Simulation summary

With r²SCAN, we obtain for the 119Sn Mössbauer spectrum of tetragonal ScMg2Sn (P4/mmm) a chemical isomer shift of tin relative to SnO2 or CaSnO3 of 1.76 mm/s, a tin quadrupole splitting Δ of -1.07 mm/s, an electric field gradient Vzz at Sn of 12.9 ×10²¹ V/m² and a η of the EFG at Sn of 0.00.
Calculations on the 119Sn Mössbauer spectrum of trigonal HfSnCl6 (P-31c) with r2SCAN+rVV10 yield a chemical isomer shift of tin relative to SnO2 or CaSnO3 of 4.31 mm/s, a tin quadrupole splitting Δ of -0.21 mm/s, an electric field gradient Vzz at Sn of 2.55 ×10²¹ V/m² and a η of the EFG at Sn of 0.00.
Calculations on the 119Sn Mössbauer spectrum of hexagonal La3NiAl3Sn2 (P-62m) with r²SCAN yield a chemical isomer shift of tin relative to SnO2 or CaSnO3 of 1.98 mm/s, a tin quadrupole splitting Δ of 1.74 mm/s, an electric field gradient Vzz at Sn of -20.9 ×10²¹ V/m² and a η of the EFG at Sn of 0.00.
Calculations on the 119Sn Mössbauer spectrum of La2CuSnSe5 (Cmc21) with r2SCAN+rVV10 yield a chemical isomer shift of tin relative to SnO2 or CaSnO3 of 2.96 mm/s, a tin quadrupole splitting Δ of 0.15 mm/s, an electric field gradient Vzz at Sn of -1.81 ×10²¹ V/m² and a η of the EFG at Sn of 0.46.
Calculations on the 119Sn Mössbauer spectrum of SrPdSnSb (Cmcm) with r2SCAN+rVV10 yield a chemical isomer shift of tin relative to SnO2 or CaSnO3 of 1.88 mm/s, a tin quadrupole splitting Δ of 1.18 mm/s, an electric field gradient Vzz at Sn of -14.3 ×10²¹ V/m² and a η of the EFG at Sn of 0.04.
With r2SCAN+rVV10, we obtain for the 119Sn Mössbauer spectrum of tetragonal InSn2Br5 (I4/mcm) a chemical isomer shift of tin relative to SnO2 or CaSnO3 of 3.97 mm/s, a tin quadrupole splitting Δ of -0.99 mm/s, an electric field gradient Vzz at Sn of 11.1 ×10²¹ V/m² and a η of the EFG at Sn of 0.71.
Calculations on the 119Sn Mössbauer spectrum of Th6RuSn2 (P-62m) with r²SCAN yield a chemical isomer shift of tin relative to SnO2 or CaSnO3 of 1.86 mm/s, a tin quadrupole splitting Δ of -0.34 mm/s, an electric field gradient Vzz at Sn of 4.11 ×10²¹ V/m² and a η of the EFG at Sn of 0.00.
Calculations on the 119Sn Mössbauer spectrum of orthorhombic AuSn2Sb2 (Pbam) with r2SCAN+rVV10 yield a chemical isomer shift of tin relative to SnO2 or CaSnO3 of 2.72 mm/s, a tin quadrupole splitting Δ of 0.65 mm/s, an electric field gradient Vzz at Sn of -7.74 ×10²¹ V/m² and a η of the EFG at Sn of 0.34.
With r²SCAN, we obtain for the 119Sn Mössbauer spectrum of orthorhombic Ba4Au3Sn (Pmm2) a chemical isomer shift of tin relative to SnO2 or CaSnO3 of 2.06 mm/s, a tin quadrupole splitting Δ of 1.19 mm/s, an electric field gradient Vzz at Sn of -14.4 ×10²¹ V/m² and a η of the EFG at Sn of 0.07.
With r2SCAN+rVV10, we obtain for the 119Sn Mössbauer spectrum of monoclinic Na3CeSn2Se6 (C2/m) a chemical isomer shift of tin relative to SnO2 or CaSnO3 of 3.18 mm/s, a tin quadrupole splitting Δ of 0.01 mm/s, an electric field gradient Vzz at Sn of -0.088 ×10²¹ V/m² and a η of the EFG at Sn of 0.37.
Calculations on the 119Sn Mössbauer spectrum of orthorhombic LaSn (Cmcm) with r²SCAN yield a chemical isomer shift of tin relative to SnO2 or CaSnO3 of 1.97 mm/s, a tin quadrupole splitting Δ of 1.42 mm/s, an electric field gradient Vzz at Sn of -16.8 ×10²¹ V/m² and a η of the EFG at Sn of 0.33.
With r²SCAN, we obtain for the 119Sn Mössbauer spectrum of tetragonal Sc5Rh4Sn (P4/mmm) a chemical isomer shift of tin relative to SnO2 or CaSnO3 of 1.98 mm/s, a tin quadrupole splitting Δ of 1.43 mm/s, an electric field gradient Vzz at Sn of -17.3 ×10²¹ V/m² and a η of the EFG at Sn of 0.00.
Calculations on the 119Sn Mössbauer spectrum of hexagonal La6PtSn2 (P-62m) with r²SCAN yield a chemical isomer shift of tin relative to SnO2 or CaSnO3 of 1.88 mm/s.
Calculations on the 119Sn Mössbauer spectrum of La2SnO2S3 (Pnma) with r²SCAN yield a chemical isomer shift of tin relative to SnO2 or CaSnO3 of 1.39 mm/s, a tin quadrupole splitting Δ of 1.47 mm/s, an electric field gradient Vzz at Sn of -17.2 ×10²¹ V/m² and a η of the EFG at Sn of 0.40.
With r²SCAN, we obtain for the 119Sn Mössbauer spectrum of ScCoRuSn (F-43m) a chemical isomer shift of tin relative to SnO2 or CaSnO3 of 1.26 mm/s, a tin quadrupole splitting Δ of -0.01 mm/s, an electric field gradient Vzz at Sn of 0.079 ×10²¹ V/m² and a η of the EFG at Sn of 0.00.
Calculations on the 119Sn Mössbauer spectrum of Pd6CuSn2 (P42/mnm) with r²SCAN yield a chemical isomer shift of tin relative to SnO2 or CaSnO3 of 1.42 mm/s, a tin quadrupole splitting Δ of 0.33 mm/s, an electric field gradient Vzz at Sn of -4.02 ×10²¹ V/m² and a η of the EFG at Sn of 0.07.